Relaxed structures from a DFT study of Ga on Sn's site next to In on Sn's site in SnO2 (P42/mnm)

They can include metastable forms and reference structures, such as a clean host or a free molecule. Learned potentials proposed many of the starting structures, and made any amorphous part.

A periodic cell (GaInO80Sn38, charge -1, net moment 1 μB), relaxed in HSE06:
120
Lattice="9.5091 -4.7546 -6.3757 -4.7546 -9.5091 6.3757 -9.5091 4.7546 -6.3757" pbc="T T T"
O 0.918 -0.945 -11.145
O -1.469 -1.434 -9.57
O -3.292 1.452 -9.566
O -3.85 -5.678 -7.966
O 3.868 -3.892 -7.985
O -0.895 -3.848 -8.04
Sn -2.339 -2.409 -7.98
O -3.816 -0.939 -7.965
O 0.878 -0.901 -7.989
O -5.663 0.91 -7.974
In 2.428 -2.342 -7.93
O -3.296 -8.057 -6.375
O -1.458 -6.2 -6.385
O 3.299 -6.212 -6.374
Sn 4.764 -4.768 -6.379
Sn -4.762 -4.744 -6.374
Sn 0.02 -4.739 -6.431
O -3.294 -3.306 -6.382
O 6.218 -3.301 -6.373
O -6.215 -1.454 -6.372
O -1.451 -1.467 -6.376
Sn -4.748 -0.016 -6.379
Sn 0.004 -0.009 -6.382
O -8.031 1.464 -6.378
O -3.313 1.462 -6.372
Sn -9.504 4.746 -6.376
O 1.451 -3.317 -6.315
O -5.668 -8.582 -4.788
O -0.917 -8.572 -4.794
O 3.821 -8.585 -4.781
Sn 7.162 -7.166 -4.773
Sn -7.13 -7.127 -4.782
Sn -2.373 -7.113 -4.788
Sn 2.37 -7.123 -4.782
O -3.841 -5.669 -4.781
O 0.904 -5.693 -4.789
O 5.694 -5.699 -4.79
O -0.93 -3.857 -4.788
O 3.853 -3.851 -4.771
O -5.687 -3.821 -4.787
Sn -7.163 -2.355 -4.773
Sn -2.363 -2.395 -4.786
Sn 2.383 -2.39 -4.781
O -3.815 -0.926 -4.786
O 0.919 -0.92 -4.776
O -5.689 0.902 -4.773
Sn -7.074 2.421 -4.836
O -8.611 -0.918 -4.72
O -1.439 -10.96 -3.264
O -8.128 1.37 -3.283
Sn -4.764 -9.49 -3.181
Sn -0.007 -9.51 -3.195
Sn 4.75 -9.505 -3.188
O 1.448 -8.052 -3.186
O -3.299 -8.041 -3.197
O 6.191 -8.048 -3.186
O -6.206 -6.21 -3.188
O -1.456 -6.21 -3.181
O 3.299 -6.213 -3.185
Sn 0.003 -4.762 -3.188
Sn 4.779 -4.779 -3.191
Sn -9.509 -4.749 -3.189
Sn -4.769 -4.738 -3.187
O -8.039 -3.315 -3.182
O -3.292 -3.306 -3.188
O 1.458 -3.309 -3.184
O -10.994 -1.459 -3.186
O -6.18 -1.473 -3.198
O -1.444 -1.469 -3.19
Ga -9.632 -0.124 -3.189
Sn -4.726 -0.022 -3.181
Sn 0 -0.003 -3.192
O -3.288 1.453 -3.195
O -8.603 -0.899 -1.667
Sn 2.374 -11.887 -1.594
O 0.914 -10.434 -1.597
O -5.69 -8.564 -1.585
O -0.931 -8.596 -1.596
O 3.82 -8.586 -1.594
Sn -7.138 -7.126 -1.593
Sn -2.381 -7.129 -1.59
Sn 2.368 -7.126 -1.592
O -8.582 -5.67 -1.597
O -3.842 -5.672 -1.597
O 0.921 -5.67 -1.573
O -10.429 -3.825 -1.598
O -5.685 -3.816 -1.591
O -0.903 -3.842 -1.575
Sn -11.888 -2.368 -1.599
Sn -2.356 -2.396 -1.589
Sn 2.383 -2.389 -1.611
Sn -7.153 -2.335 -1.607
O -3.792 -0.944 -1.587
O 0.927 -0.926 -1.594
O 3.298 -10.963 -0.003
Sn 0 -9.504 0.011
O -3.3 -8.05 0.005
O 1.45 -8.049 0
O -10.939 -6.193 -0.044
O -6.217 -6.201 -0.001
O -1.459 -6.208 0.001
Sn -9.492 -4.73 -0.009
Sn -4.763 -4.743 -0.004
O -8.052 -3.283 -0.01
O -3.286 -3.314 0.004
O -1.432 -1.475 0.007
O -1.412 -10.933 0.099
Sn 0.01 -4.752 0.061
O 0.951 -10.411 1.606
O -5.682 -8.59 1.587
O -0.905 -8.56 1.607
Sn -7.128 -7.129 1.59
Sn -2.378 -7.123 1.599
O -8.574 -5.662 1.582
O -3.85 -5.677 1.591
O -0.911 -3.861 1.655
O -1.449 -10.968 3.192
O -3.311 -8.056 3.19
O -6.213 -6.209 3.189
O -5.68 -8.595 4.783

A periodic cell (GaInO80Sn38, charge -2), relaxed in HSE06:
120
Lattice="9.5091 -4.7546 -6.3757 -4.7546 -9.5091 6.3757 -9.5091 4.7546 -6.3757" pbc="T T T"
O 0.92 -0.903 -11.166
O 1.398 -3.362 -9.643
O -1.476 -1.428 -9.57
O -3.295 1.449 -9.565
O -3.841 -5.664 -7.967
O 3.888 -3.894 -7.966
O -0.905 -3.844 -8.014
Sn -2.332 -2.408 -7.976
In 2.339 -2.427 -7.99
O -3.816 -0.941 -7.965
O 0.885 -0.864 -7.969
O -5.662 0.906 -7.975
Sn -4.74 -9.498 -6.376
O -3.293 -8.03 -6.394
O -1.458 -6.193 -6.373
O 3.298 -6.227 -6.366
Sn 4.766 -4.776 -6.379
Sn -4.762 -4.741 -6.374
Sn 0.012 -4.745 -6.425
O -3.298 -3.299 -6.377
O 6.226 -3.308 -6.371
O -6.214 -1.469 -6.381
O -1.452 -1.451 -6.371
Sn -4.747 -0.02 -6.376
O -8.051 1.448 -6.392
O -3.3 1.454 -6.374
O 1.435 -3.329 -6.291
O -5.668 -8.569 -4.783
O -0.917 -8.564 -4.792
O 3.818 -8.589 -4.78
Sn 7.169 -7.167 -4.778
Sn -7.132 -7.129 -4.781
Sn -2.379 -7.117 -4.788
Sn 2.353 -7.139 -4.783
O -3.845 -5.666 -4.779
O 0.897 -5.702 -4.781
O 5.695 -5.701 -4.789
O -0.937 -3.855 -4.782
O 3.855 -3.855 -4.77
O -5.692 -3.821 -4.788
Sn -7.175 -2.357 -4.778
Sn -2.36 -2.386 -4.783
Sn 2.388 -2.385 -4.789
O -8.62 -0.941 -4.753
O -3.815 -0.933 -4.78
O 0.926 -0.91 -4.773
O -5.66 0.896 -4.792
Sn -7.162 2.336 -4.758
O -1.438 -10.961 -3.262
Sn -4.756 -9.506 -3.183
Sn -0.029 -9.531 -3.195
Sn 4.754 -9.5 -3.188
O 1.44 -8.069 -3.186
O -3.307 -8.035 -3.197
O 6.187 -8.036 -3.186
O -6.219 -6.196 -3.188
O -1.465 -6.206 -3.182
O 3.293 -6.225 -3.186
Sn -9.511 -4.752 -3.188
Sn 0.003 -4.757 -3.188
Sn 4.773 -4.786 -3.19
Sn -4.773 -4.73 -3.187
O -8.04 -3.328 -3.181
O -3.292 -3.303 -3.188
O 1.463 -3.304 -3.179
O -6.186 -1.489 -3.197
O -1.434 -1.461 -3.19
O -10.94 -1.414 -3.186
Ga -9.486 0.022 -3.199
Sn -4.751 -0.017 -3.183
O -3.287 1.449 -3.194
Sn 2.37 -11.888 -1.595
O 0.92 -10.434 -1.596
O -5.688 -8.554 -1.591
O -0.931 -8.589 -1.596
O 3.818 -8.589 -1.595
Sn -7.139 -7.128 -1.594
Sn -2.389 -7.134 -1.59
Sn 2.355 -7.14 -1.592
O -8.599 -5.687 -1.591
O -3.847 -5.67 -1.599
O 0.913 -5.681 -1.584
O -10.434 -3.835 -1.593
O -5.691 -3.817 -1.59
O -0.912 -3.841 -1.584
Sn -2.353 -2.386 -1.592
Sn 2.387 -2.386 -1.59
Sn -11.851 -2.331 -1.615
Sn -7.167 -2.339 -1.6
O -8.603 -0.911 -1.639
O -3.795 -0.948 -1.595
O 0.933 -0.916 -1.595
O 3.298 -10.961 -0.004
Sn -4.743 -9.498 -0.003
Sn -0.025 -9.529 0.004
O 1.443 -8.072 -0.002
O -3.297 -8.025 0.025
O -10.969 -6.225 0.007
O -6.215 -6.201 0
O -1.461 -6.203 -0.014
Sn -9.525 -4.761 0.002
Sn -4.763 -4.741 -0.004
O -8.065 -3.306 -0.008
O -3.294 -3.304 -0.003
O -1.436 -1.458 0.002
O -1.437 -10.959 0.058
Sn 0.003 -4.757 0.052
O 0.935 -10.427 1.603
O -5.677 -8.581 1.593
O -0.91 -8.57 1.604
Sn -7.132 -7.129 1.592
Sn -2.34 -7.085 1.615
O -8.567 -5.661 1.583
O -3.841 -5.663 1.591
O -0.931 -3.864 1.623
O -1.45 -10.969 3.197
Sn -4.738 -9.498 3.186
O -3.296 -8.031 3.19
O -6.207 -6.209 3.19
O -5.675 -8.586 4.78

A periodic cell (GaInO80Sn38, charge -1, net moment 1 μB), relaxed in DD-r2SCAN (24.3% exact exchange):
120
Lattice="9.4416 -4.7208 -6.343 -4.7208 -9.4416 6.343 -9.4416 4.7208 -6.343" pbc="T T T"
O 0.91 -0.941 -11.086
O 1.365 -3.363 -9.606
O -1.46 -1.42 -9.519
O -3.272 1.44 -9.515
O -0.894 -3.819 -7.999
O -3.824 -5.639 -7.923
O 3.834 -3.862 -7.943
Sn -2.325 -2.391 -7.938
In 2.409 -2.324 -7.886
O -3.79 -0.934 -7.922
O 0.871 -0.897 -7.947
O -5.628 0.905 -7.931
O -1.448 -6.153 -6.351
Sn 0.015 -4.707 -6.398
O -3.277 -8.002 -6.341
O 3.274 -6.166 -6.34
Sn -4.732 -4.71 -6.34
Sn 4.727 -4.733 -6.345
O -3.275 -3.284 -6.348
O 1.435 -3.296 -6.279
O 6.169 -3.279 -6.338
O -1.441 -1.455 -6.342
O -6.172 -1.442 -6.337
Sn -4.717 -0.015 -6.344
Sn 0.003 -0.01 -6.347
O -3.294 1.45 -6.337
O -7.979 1.452 -6.343
Sn -9.439 4.713 -6.341
O -5.632 -8.519 -4.762
O -0.915 -8.509 -4.768
O 3.789 -8.522 -4.755
Sn -7.082 -7.076 -4.755
Sn -2.359 -7.062 -4.761
Sn 2.35 -7.072 -4.757
O 0.896 -5.654 -4.763
O 5.653 -5.659 -4.765
O -3.814 -5.63 -4.755
O -5.651 -3.792 -4.76
O -0.929 -3.829 -4.762
Sn -2.349 -2.378 -4.76
Sn 2.363 -2.373 -4.754
O -3.789 -0.921 -4.76
Sn -7.026 2.405 -4.81
Sn 7.108 -7.115 -4.747
O 3.821 -3.822 -4.744
Sn -7.114 -2.338 -4.746
O -8.552 -0.914 -4.693
O 0.912 -0.916 -4.749
O -5.655 0.897 -4.746
O -1.43 -10.88 -3.247
Sn -4.733 -9.422 -3.163
Sn -0.01 -9.442 -3.177
Sn 4.714 -9.437 -3.17
O -3.281 -7.985 -3.179
O 1.433 -7.996 -3.168
O 6.141 -7.991 -3.168
O -6.163 -6.164 -3.17
O -1.447 -6.164 -3.163
O 3.275 -6.167 -3.167
Sn -9.444 -4.715 -3.171
Sn -4.738 -4.703 -3.169
Sn 0 -4.728 -3.17
Sn 4.743 -4.745 -3.173
O -7.985 -3.294 -3.163
O -3.274 -3.283 -3.169
O 1.443 -3.287 -3.166
O -6.137 -1.46 -3.18
O -1.435 -1.456 -3.171
O -10.916 -1.445 -3.168
Ga -9.566 -0.122 -3.172
Sn -4.694 -0.022 -3.163
Sn -0.003 -0.002 -3.173
O -3.269 1.441 -3.177
O -8.543 -0.895 -1.658
Sn 2.354 -11.803 -1.584
O 0.907 -10.361 -1.587
O -5.653 -8.502 -1.575
O -0.929 -8.533 -1.586
O 3.788 -8.523 -1.584
Sn -7.09 -7.075 -1.583
Sn -2.368 -7.079 -1.58
Sn 2.349 -7.074 -1.582
O -8.522 -5.632 -1.587
O -3.815 -5.633 -1.587
O 0.913 -5.631 -1.563
O -10.36 -3.796 -1.588
O -5.649 -3.786 -1.581
O -0.901 -3.812 -1.565
Sn -11.805 -2.35 -1.589
Sn -2.342 -2.379 -1.579
Sn 2.363 -2.373 -1.601
Sn -7.104 -2.318 -1.597
O -3.767 -0.938 -1.577
O 0.919 -0.921 -1.584
O 3.274 -10.883 -0.001
Sn -0.001 -9.435 0.013
O -3.281 -7.995 0.007
O 1.436 -7.993 0.001
O -6.174 -6.155 0
O -1.45 -6.161 0.002
O -10.862 -6.147 -0.043
Sn -9.428 -4.696 -0.008
Sn -4.732 -4.709 -0.002
O -7.999 -3.261 -0.008
O -3.268 -3.292 0.005
O -1.423 -1.462 0.009
O -1.402 -10.852 0.103
Sn 0.007 -4.718 0.064
O 0.944 -10.338 1.6
O -5.645 -8.527 1.58
O -0.903 -8.496 1.6
Sn -7.08 -7.078 1.584
Sn -2.363 -7.071 1.593
O -8.514 -5.623 1.575
O -3.824 -5.638 1.584
O -0.909 -3.831 1.65
O -1.44 -10.888 3.178
O -3.291 -8 3.175
O -6.169 -6.163 3.175
O -5.644 -8.532 4.761

A periodic cell (GaInO80Sn38, charge -2), relaxed in DD-r2SCAN (24.3% exact exchange):
120
Lattice="9.4416 -4.7208 -6.343 -4.7208 -9.4416 6.343 -9.4416 4.7208 -6.343" pbc="T T T"
O 0.915 -0.898 -11.109
O 1.382 -3.342 -9.595
O -1.464 -1.414 -9.521
O -3.273 1.437 -9.515
O -0.902 -3.814 -7.973
O -3.811 -5.624 -7.926
O 3.858 -3.862 -7.925
Sn -2.316 -2.388 -7.935
In 2.32 -2.411 -7.949
O -3.787 -0.935 -7.924
O 0.882 -0.859 -7.927
O -5.624 0.902 -7.933
O -3.271 -7.973 -6.361
Sn 0.011 -4.711 -6.392
O -7.996 1.436 -6.359
Sn -4.706 -9.43 -6.343
O 3.277 -6.18 -6.332
O -1.446 -6.146 -6.339
Sn -4.728 -4.707 -6.341
Sn 4.731 -4.739 -6.345
O -3.276 -3.275 -6.344
O 1.423 -3.307 -6.256
O 6.181 -3.285 -6.337
O -6.168 -1.455 -6.348
O -1.439 -1.437 -6.338
Sn -4.713 -0.019 -6.343
O -3.278 1.442 -6.341
O -5.628 -8.505 -4.758
O -0.912 -8.5 -4.767
O 3.788 -8.526 -4.755
Sn -7.08 -7.077 -4.756
Sn -2.362 -7.065 -4.763
Sn 2.337 -7.088 -4.758
Sn 7.117 -7.113 -4.753
O 0.892 -5.662 -4.757
O 5.656 -5.66 -4.764
O -3.816 -5.626 -4.754
O -5.653 -3.792 -4.764
O -0.932 -3.825 -4.757
Sn -2.343 -2.366 -4.758
Sn 2.371 -2.367 -4.763
Sn -7.123 -2.34 -4.753
O -3.786 -0.926 -4.754
O -5.623 0.893 -4.768
O 3.826 -3.824 -4.744
O -8.558 -0.936 -4.729
O 0.922 -0.904 -4.747
Sn -7.113 2.319 -4.733
O -1.427 -10.881 -3.246
Sn -0.028 -9.462 -3.177
Sn -4.72 -9.439 -3.166
Sn 4.721 -9.432 -3.171
O -3.285 -7.978 -3.18
O 1.428 -8.013 -3.169
O 6.14 -7.979 -3.169
O -1.453 -6.159 -3.165
O 3.271 -6.178 -3.169
O -6.173 -6.149 -3.17
Sn 4.739 -4.751 -3.173
Sn -9.444 -4.717 -3.171
Sn -4.738 -4.695 -3.17
Sn 0.003 -4.722 -3.172
O -7.983 -3.306 -3.164
O -3.271 -3.279 -3.171
O 1.451 -3.281 -3.162
O -6.139 -1.476 -3.18
O -10.858 -1.399 -3.169
O -1.421 -1.446 -3.173
Ga -9.423 0.019 -3.182
Sn -4.718 -0.013 -3.167
O -3.265 1.438 -3.178
Sn 2.353 -11.802 -1.586
O 0.917 -10.36 -1.588
O -5.647 -8.491 -1.582
O -0.926 -8.524 -1.588
O 3.789 -8.525 -1.587
Sn -7.088 -7.076 -1.585
Sn -2.372 -7.082 -1.582
Sn 2.338 -7.088 -1.584
O -8.536 -5.647 -1.582
O -3.818 -5.63 -1.59
O 0.909 -5.641 -1.575
O -10.362 -3.804 -1.585
O -5.652 -3.787 -1.581
O -0.907 -3.81 -1.575
Sn -2.336 -2.367 -1.583
Sn 2.37 -2.367 -1.581
Sn -11.765 -2.312 -1.606
Sn -7.114 -2.322 -1.592
O -8.541 -0.906 -1.63
O -3.767 -0.94 -1.586
O 0.928 -0.909 -1.587
O 3.277 -10.88 -0.003
Sn -0.024 -9.459 0.004
Sn -4.707 -9.43 -0.002
O -3.275 -7.968 0.026
O 1.432 -8.015 -0.002
O -10.889 -6.178 0.008
O -6.169 -6.154 0
O -1.449 -6.156 -0.015
Sn -9.457 -4.727 0.002
Sn -4.728 -4.706 -0.003
O -8.009 -3.283 -0.008
O -3.273 -3.28 -0.003
O -1.424 -1.443 0.002
O -1.424 -10.878 0.059
Sn 0.003 -4.722 0.052
O 0.93 -10.353 1.595
O -5.637 -8.517 1.586
O -0.904 -8.505 1.597
Sn -7.081 -7.077 1.585
Sn -2.322 -7.032 1.607
O -8.504 -5.621 1.576
O -3.811 -5.623 1.584
O -0.928 -3.835 1.615
O -1.437 -10.888 3.181
Sn -4.703 -9.429 3.17
O -3.272 -7.973 3.173
O -6.161 -6.162 3.174
O -5.636 -8.521 4.756

A periodic cell (GaInO80Sn38, charge -1, net moment 1 μB), relaxed in r2SCAN:
120
Lattice="9.5192 -4.7596 -6.4013 -4.7596 -9.5192 6.4013 -9.5192 4.7596 -6.4013" pbc="T T T"
O 0.915 -0.934 -11.192
O -1.479 -1.426 -9.607
O -3.301 1.452 -9.602
O -0.894 -3.845 -8.07
O -3.849 -5.68 -7.999
O 3.869 -3.896 -8.014
Sn -2.345 -2.403 -8.01
In 2.389 -2.381 -7.985
O -3.825 -0.94 -7.996
O 0.879 -0.893 -8.016
O -5.675 0.912 -8.004
O -3.3 -8.057 -6.405
O -1.457 -6.201 -6.409
O 3.298 -6.221 -6.396
Sn -4.767 -4.751 -6.4
Sn 4.764 -4.772 -6.403
Sn 0.015 -4.747 -6.448
O -3.296 -3.311 -6.407
O 6.221 -3.307 -6.397
O -6.225 -1.458 -6.398
O -1.452 -1.463 -6.4
Sn -4.757 -0.016 -6.402
O -8.053 1.457 -6.406
O -3.318 1.46 -6.395
O 1.442 -3.326 -6.333
O -5.678 -8.585 -4.805
O -0.922 -8.578 -4.81
O 3.823 -8.594 -4.8
Sn 7.164 -7.164 -4.792
Sn -7.141 -7.134 -4.799
Sn -2.377 -7.122 -4.805
Sn 2.364 -7.138 -4.8
O -3.844 -5.675 -4.799
O 0.901 -5.703 -4.805
O 5.694 -5.704 -4.808
O -0.937 -3.86 -4.804
O 3.851 -3.853 -4.789
O -5.694 -3.827 -4.806
Sn -7.168 -2.365 -4.792
Sn -2.366 -2.394 -4.803
Sn 2.385 -2.388 -4.802
O -3.821 -0.931 -4.804
O 0.922 -0.917 -4.793
O -5.693 0.899 -4.793
Sn -7.122 2.388 -4.824
O -8.619 -0.92 -4.741
O -1.449 -10.976 -3.272
O -8.151 1.362 -3.293
Sn -4.772 -9.5 -3.192
Sn -0.018 -9.529 -3.206
Sn 4.754 -9.513 -3.199
O 1.443 -8.069 -3.197
O 6.196 -8.054 -3.197
O -3.309 -8.047 -3.208
O -6.217 -6.211 -3.199
O -1.46 -6.214 -3.192
O 3.298 -6.222 -3.197
Sn -9.522 -4.755 -3.2
Sn 0.002 -4.764 -3.2
Sn 4.775 -4.783 -3.202
Sn -4.774 -4.743 -3.198
O -8.051 -3.322 -3.193
O -3.298 -3.308 -3.199
O 1.457 -3.31 -3.194
O -6.184 -1.485 -3.209
O -1.444 -1.466 -3.201
O -10.977 -1.436 -3.198
Ga -9.595 -0.076 -3.202
Sn -4.738 -0.024 -3.192
O -3.295 1.451 -3.206
O -8.608 -0.898 -1.669
Sn 2.372 -11.9 -1.599
O 0.915 -10.446 -1.602
O -5.698 -8.568 -1.59
O -0.936 -8.601 -1.601
O 3.822 -8.594 -1.598
Sn -7.15 -7.133 -1.598
Sn -2.386 -7.138 -1.595
Sn 2.364 -7.14 -1.597
O -8.6 -5.682 -1.599
O -3.845 -5.678 -1.601
O 0.919 -5.681 -1.582
O -10.446 -3.832 -1.601
O -5.693 -3.822 -1.594
O -0.91 -3.844 -1.583
Sn -11.889 -2.358 -1.61
Sn -2.359 -2.395 -1.594
Sn 2.385 -2.388 -1.609
Sn -7.16 -2.344 -1.609
O -3.8 -0.947 -1.591
O 0.929 -0.923 -1.599
O 3.3 -10.973 -0.002
Sn -4.754 -9.52 -0.003
Sn -0.013 -9.524 0.01
O -3.303 -8.05 0.013
O 1.442 -8.062 0.003
O -10.967 -6.213 -0.019
O -6.225 -6.206 0.001
O -1.458 -6.209 0.001
Sn -14.273 -4.759 0.001
Sn -4.768 -4.75 -0.001
Sn -9.519 -4.748 -0.003
O -8.072 -3.292 -0.01
O -3.289 -3.319 0.007
O -1.434 -1.471 0.009
O -1.429 -10.956 0.078
Sn 0.007 -4.758 0.054
O 0.944 -10.427 1.612
O -5.688 -8.594 1.597
O -0.911 -8.571 1.614
Sn -7.139 -7.136 1.599
Sn -2.369 -7.118 1.614
O -8.584 -5.669 1.591
O -3.85 -5.68 1.601
O -0.914 -3.86 1.66
O -1.452 -10.978 3.207
Sn -4.757 -9.516 3.199
O -3.309 -8.054 3.204
O -6.219 -6.214 3.204
O -5.687 -8.599 4.803

A periodic cell (GaInO80Sn38, charge -2), relaxed in r2SCAN:
120
Lattice="9.5192 -4.7596 -6.4013 -4.7596 -9.5192 6.4013 -9.5192 4.7596 -6.4013" pbc="T T T"
O 0.923 -0.905 -11.21
O 1.394 -3.369 -9.68
O -1.478 -1.426 -9.608
O -3.299 1.45 -9.603
O -0.905 -3.847 -8.051
O -3.843 -5.669 -7.999
O 3.889 -3.893 -7.998
Sn -2.334 -2.409 -8.008
In 2.339 -2.431 -8.022
O -3.818 -0.942 -7.996
O 0.891 -0.866 -8
O -5.669 0.909 -8.006
Sn 0.012 -4.748 -6.451
Sn -4.744 -9.507 -6.401
O -3.297 -8.037 -6.42
O -1.459 -6.196 -6.398
O 3.302 -6.23 -6.391
Sn 4.77 -4.778 -6.404
Sn -4.767 -4.745 -6.4
O -3.301 -3.302 -6.402
O 6.232 -3.312 -6.396
O -6.22 -1.468 -6.406
O -1.451 -1.451 -6.397
Sn -4.752 -0.019 -6.401
O -8.06 1.449 -6.417
O -3.305 1.455 -6.399
O 1.437 -3.332 -6.317
O -5.673 -8.575 -4.802
O -0.919 -8.57 -4.811
O 3.82 -8.596 -4.799
Sn 7.177 -7.173 -4.797
Sn -7.139 -7.135 -4.799
Sn -2.382 -7.123 -4.807
Sn 2.355 -7.146 -4.802
O -3.849 -5.672 -4.797
O 0.898 -5.708 -4.801
O 5.702 -5.707 -4.809
O -0.939 -3.858 -4.801
O 3.858 -3.856 -4.788
O -5.699 -3.822 -4.808
Sn -7.183 -2.359 -4.797
Sn -2.362 -2.386 -4.802
Sn 2.391 -2.386 -4.808
O -8.631 -0.941 -4.767
O -3.817 -0.933 -4.798
O 0.929 -0.91 -4.791
O -5.668 0.899 -4.811
Sn -7.171 2.338 -4.775
O -1.44 -10.973 -3.272
Sn -4.759 -9.516 -3.195
Sn -0.03 -9.54 -3.207
Sn 4.759 -9.509 -3.2
O 1.44 -8.078 -3.198
O -3.311 -8.043 -3.21
O 6.191 -8.043 -3.198
O -6.225 -6.2 -3.2
O -1.465 -6.21 -3.194
O 3.297 -6.229 -3.199
Sn -9.521 -4.756 -3.2
Sn 0.003 -4.761 -3.201
Sn 4.778 -4.79 -3.203
Sn -4.778 -4.733 -3.2
O -8.047 -3.333 -3.193
O -3.296 -3.305 -3.2
O 1.464 -3.307 -3.192
O -6.19 -1.49 -3.21
O -1.433 -1.46 -3.202
O -10.945 -1.409 -3.198
Ga -9.498 0.021 -3.211
Sn -4.756 -0.014 -3.195
O -3.291 1.451 -3.207
Sn 2.373 -11.899 -1.601
O 0.923 -10.444 -1.602
O -5.692 -8.561 -1.597
O -0.933 -8.595 -1.602
O 3.821 -8.596 -1.601
Sn -7.146 -7.135 -1.6
Sn -2.392 -7.141 -1.596
Sn 2.357 -7.146 -1.598
O -8.608 -5.693 -1.597
O -3.85 -5.675 -1.605
O 0.915 -5.686 -1.589
O -10.447 -3.837 -1.599
O -5.698 -3.818 -1.595
O -0.913 -3.843 -1.589
Sn -2.355 -2.387 -1.598
Sn 2.39 -2.387 -1.595
Sn -11.862 -2.33 -1.621
Sn -7.174 -2.34 -1.607
O -8.613 -0.91 -1.65
O -3.798 -0.947 -1.601
O 0.936 -0.916 -1.601
O 3.303 -10.97 -0.003
Sn -4.746 -9.507 -0.002
Sn -0.025 -9.538 0.004
O 1.443 -8.08 -0.002
O -3.301 -8.033 0.026
O -10.98 -6.23 0.009
O -6.22 -6.205 0
O -1.461 -6.207 -0.015
Sn -9.535 -4.766 0.002
Sn -4.767 -4.745 -0.003
O -8.075 -3.309 -0.009
O -3.298 -3.307 -0.003
O -1.435 -1.457 0.002
O -1.439 -10.97 0.055
Sn 0.003 -4.761 0.053
O 0.937 -10.438 1.61
O -5.683 -8.588 1.6
O -0.911 -8.576 1.611
Sn -7.139 -7.135 1.599
Sn -2.34 -7.089 1.622
O -8.574 -5.666 1.591
O -3.843 -5.668 1.598
O -0.933 -3.869 1.634
O -1.45 -10.979 3.21
Sn -4.742 -9.506 3.199
O -3.298 -8.037 3.203
O -6.212 -6.214 3.203
O -5.682 -8.593 4.799
